Calculated properties

r2SCAN shifted to the HSE06 gap gives Ag3AsF6Cl2 (space group C2/m, no. 12) an absorption threshold for vertical transitions at α = 1 μm⁻¹ of 4.33 eV, a calculated E_onset − E_g of 1.04 eV, an absorption threshold for vertical transitions at α = 10 μm⁻¹ of 5.19 eV, a direct optical absorption coefficient α at λ = 589 nm of 0.00 per μm and an ideal solar cell efficiency for a 0.5 μm thick absorber with direct absorption only of 0.2 %.

r²SCAN predicts that Cr2PaB6 (space group Immm, no. 71) has a plasma frequency of 3.66 eV, an rms band velocity at the Fermi level of 3.23 ×10⁵ m/s, a ρλ of 12.9 ×10⁻¹⁶ Ω m², a min. plasma freq. of 2.75 eV, a largest principal plasma frequency of 4.27 eV and a resistivity–mean free path product along the best axis of 9.78 ×10⁻¹⁶ Ω m².

r²SCAN gives MnLaN3 (space group P-1, no. 2) a 2p orbital population per N atom (occupied states) of 3.7 and a normalized first moment of the occupied N 2p projected density of states about the VBM of -4.71 eV.

r²SCAN gives PtPd2La2 (space group Immm, no. 71) an average volume per atom of 23.0 Å3/atom.

r²SCAN gives Rb2SeOF4 (space group Cmcm) a stiffness coefficient c11 of 55.1 GPa, a stiffness coefficient c12 of 16.9 GPa, a stiffness coefficient c13 of 25.5 GPa, a stiffness coefficient c22 of 30.2 GPa, a stiffness coefficient c23 of 16.1 GPa and a stiffness coefficient c33 of 51.8 GPa.

r2SCAN+rVV10 gives C15H11BrO (space group P-1, no. 2) an EFG tensor eigenvalue V_zz for O of -17.4 ×10²¹ V/m², a quadrupole asymmetry parameter for oxygen of 0.16, a magnitude of C_Q(O) of 10.8 MHz, a highest ν_NQR(O) of 3.21 MHz, an EFG tensor eigenvalue V_zz for Br of 73.2 ×10²¹ V/m² and a quadrupole asymmetry parameter for bromine of 0.12.

r²SCAN predicts that FeHfB4 (space group Pbam, no. 55) has an average volume per atom of 8.6 Å3/atom.

r²SCAN gives Ti6Ni16Ge7 (space group Fm-3m) a minimum Ni–Ge interatomic distance of 2.30 Å and a minimum Ti–Ni interatomic distance of 2.67 Å.